First-principles data

compound; symmetry; case; functional; remark; result
RuSi; Pm-3m, #221; relaxed [111] tensile loading at a fixed hydrostatic pressure of 8 GPa, with the pressurized crystal as the stress and strain reference; DFT (PBEsol); -; "Cauchy stress at 1% tensile strain 2.46 GPa; Cauchy stress at 2.5% tensile strain 6.21 GPa; Cauchy stress at 5% tensile strain 11.7 GPa; Cauchy stress at 7.5% tensile strain 16.2 GPa"
α-cristobalite SiO₂(101) at a hydroxyl coverage of 4.9 nm⁻² (one OH per silanol Si); -; reaction O-H* + GeCl4 + pyridine → O-GeCl3* + pyridine·HCl (first ligand exchange), periodic cell with a 1.63 nm² cross section; HSE06-D3(BJ)//r2SCAN+rVV10; r2SCAN+rVV10 missed its lab check on barriers; "E_act (adsorbed reactants → TS) 0.51 eV; ETS relative to the separated reactants -0.96 eV; reverse barrier, transition-state energy minus that of an intermediate 0.88 eV; overall energy barrier including desorption (largest rise from any state to a subsequent one) 1.42 eV"
(101) facet of anatase TiO₂, fluorinated with 10.3 F per nm²; -; reaction Ti(HCOO)3* + F* → Ti vacancy + TiF(HCOO)3(g) at a top Ti atom (originally bonded to 4 O and 2 F), lateral cell area of 1.16 nm²; RPBE//r2SCAN+rVV10; not checked against measurements; energy to desorb the etch product 0.61 eV
Si-I; -; complex formed by Sn at a substitutional site and Pt at a substitutional site, charge -1, spin 1/2, about C1 symmetry, nucleus: Si with 4 Si at 2.35 to 2.37 Å, 3.86 Å from the atom with the most spin; HSE06 hybrid DFT; "sensitive to the k-mesh; rough, as it's sensitive to the k-mesh; the isotropic part lacks core polarization"; "A_iso(²⁹Si) -26.4 MHz; anisotropic ²⁹Si hyperfine constant b (A∥ = a + 2b) -3.20 MHz"
Pca2₁ Hf₀.₇₅Zr₀.₂₅O₂ with 6.25% Ca on cation sites, compensated by vacancies on 3.12% of O sites; -; 0 GPa, Hf₂₃Zr₇Ca₂O₆₂ quasirandom supercell, single configuration, single domain, 1-axis on the long axis, 3-axis on the polarization vector as defined from cubic fluorite; r2SCAN meta-GGA; not checked against measurements; "stiffness matrix element C11 350 GPa; stiffness matrix element C22 374 GPa; stiffness matrix element C33 380 GPa; stiffness matrix element C23 126 GPa; stiffness matrix element C13 110 GPa; stiffness matrix element C12 139 GPa"
Ti(CH3CH(CH3)O)4 adsorbed on Si-terminated C54-TiSi2(111) precovered with 2.8 CH3CH(CH3)O per nm²; -; 1.82 nm² cell; RPBE//rev-vdW-DF2; "the same calculation in rev-vdW-DF2 missed its lab check on clean surfaces; the surface itself rearranges; the search may have missed a lower arrangement of the layer"; adsorption energy ΔE_ads (exothermic negative) 0.97 eV
adsorbed I atom on the Si-terminated TaSi₂(10-12) surface precovered with 3.9 N(CH₃)₂/nm²; -; simulation cell of 1.53 nm² in the surface plane; rev-vdW-DF2; -; "total net Bader charge summed over the adsorbate atoms -0.40 e; work-function difference between the surface with and without the adsorbate 0.10 eV; ω_max of the adsorbate (harmonic) 105 1/cm"
(CH₃)₃CN ligand loss, Mo((CH₃)₃CN)2(N(CH₃)₂)2(ads) → Mo((CH₃)₃CN)(N(CH₃)₂)2(ads) + (CH₃)₃CN(ads), on Mo(321) with 7.8 O atoms/nm² preadsorbed; -; simulation cell of 1.67 nm² in the surface plane; harmonic transition-state theory on RPBE//rev-vdW-DF2; may be too fast, as any rise to the separated fragments isn't counted; log10 of the reactive sticking coefficient at 300 °C, neglecting site blocking by the layer -25.2
substitutionally doped TiO₂ (α-PbO₂ prototype, 16 formula units) with Gd occupying 1 of the Ti sites and F occupying 1 of the O sites; -; most stable arrangement identified, cell fully relaxed at 0 GPa; DFT (PBEsol); "the same calculation in r2SCAN+rVV10 missed its lab check; the rutile cell can't hold a distortion that may lower it; the α-PbO2-type cell is partly reconstructed; these methods wrongly put other TiO2 phases below rutile; the α-PbO2-type cell's phonons weren't tested"; E_rel (rutile reference) -36.4 meV per formula unit
SiH₄* → SiH₃* + H* on F-precovered, Si-terminated Mo₃Si(110) (17.7 F/nm²); -; simulation cell of 1.35 nm² in the surface plane; harmonic transition-state theory on rev-vdW-DF2; "this method missed its lab check on clean surfaces' barriers; the barrier may be too high, as the path starts above the reactants' lowest state; the surface itself rearranges; the layer rearranges into a higher form than its reference, and a lower one may exist"; log10 of the reactive sticking coefficient at 300 °C, neglecting site blocking by the layer -22.1
AlOs; Pm-3m, #221; vacancy-mediated K diffusion, occupying the Os lattice site, associated with a missing Os atom; PBEsol on r2SCAN geometries; "the same calculation in r2SCAN missed its lab check; an upper bound"; activation energy of diffusion at a fixed vacancy concentration 2.53 eV
gaseous SiCl2(OH2); -; name: aquadichlorosilicon; G0W0@ωB97X-D3(BJ)//ωB97X-D3(BJ); -; "binding energy of occupied level 1, counted from the highest, with levels of like energy grouped 9.3 eV; binding energy of occupied level 2, counted from the highest, with levels of like energy grouped 11.3 eV; binding energy of occupied level 3, counted from the highest, with levels of like energy grouped 11.8 eV; binding energy of occupied level 4, counted from the highest, with levels of like energy grouped 12.1 eV; binding energy of occupied level 5, counted from the highest, with levels of like energy grouped 12.6 eV; binding energy of occupied level 6, counted from the highest, with levels of like energy grouped 13.5 eV"
amorphous In-Ga-Zn oxide (In:Ga:Zn = 3:1:2); -; "Zn atom (bonded to 4 O; to 5 O without the defect; 2.72 Å from the defect) at interstitial H (charge -1; as a hydroxyl; nearest metals In at 2.5 Å, In at 2.6 Å, Zn at 2.6 Å, Zn at 2.7 Å and Zn at 2.7 Å)"; r2SCAN meta-GGA; "not checked against measurements; a learned potential made the glass; metals trap two of the electrons, and in HSE06 such forms are almost never as stable as charge +1; includes a lasting rearrangement of the glass; without the cell's charged background, about 0.2 eV higher per unit of positive charge; with the core hole its sign may differ"; "Zn 1s binding energy shift without final-state effects, relative to the Zn average in the defect-free film 0.19 eV; initial-state Zn 1s core-level binding energy shift relative to the same atom in the defect-free structure 0.54 eV"
β-Si₃N₄(0001) (F: 6.0 nm⁻², NH: 6.0 nm⁻²) plus 1.3 adsorbed HF per nm²; -; lateral cell area of 1.50 nm²; r2SCAN+rVV10; a rebuilt layer, which a real surface needn't reach; number of back bonds broken in the simulation cell 3
decomposition of surface-bound HCOOH to surface-bound CHOH and O on Rh(111) with 9.9 coadsorbed F atoms per nm²; -; simulation cell of 1.01 nm² in the surface plane; r2SCAN+rVV10//rev-vdW-DF2; "not checked against measurements; the slab's lower magnetic state isn't used"; surface reaction energy ΔE, each adsorbate in its own cell 0.77 eV
the reaction SiH2I2* → SiHI2* + H* on Si-terminated tetragonal MoSi2(112) precovered with 8.1 Cl per nm²; -; 1.24 nm² cell; r2SCAN+rVV10//rev-vdW-DF2; "the same calculation in rev-vdW-DF2 missed its lab check on clean surfaces' barriers; the surface itself rearranges; the layer has a lower arrangement that the search missed; the layer rearranges into a higher form than its reference, and a lower one may exist; may include a further rebuilding of the surface"; activation barrier relative to the adsorbed reactant 2.38 eV